First-principles data

formula  system  method  remark  result
fluorinated (001) surface of monoclinic HfO$_{2}$ with a bridging F coverage of 7.6 nm⁻²  F atom (in F5Mo; bonded to Mo; F-Mo 1.85 Å) of reacted MoF6 (split into F5Mo (on Hf and O) and F (on Hf)), surface concentration Γ = 0.95 nm⁻²  PBEsol ΔSCF on r²SCAN+rVV10 geometries  not checked against measurements; one of several forms of this termination; the surface is metastable, as it has a lower form; other products may be lower; less sure, as electrons probably drifted into a level that the hole pulls down  F 1s binding energy shift relative to F bonded to Mo in gas-phase MoF$_{6}$ -2.24 eV
amorphous In-Ga-Zn oxide (In:Ga:Zn = 5:1:3)  Zn atom (bonded to 4 O; 2.40 Å from the defect) at interstitial H (charge +1; as a hydroxyl; nearest metals Zn at 2.3 Å, Zn at 2.4 Å, Zn at 2.6 Å, In at 2.8 Å and Zn at 3.0 Å)  LAK on r²SCAN geometries  such values missed their lab check; a learned potential made the glass  ⁶⁷Zn quadrupolar coupling constant C_Q 20.1 MHz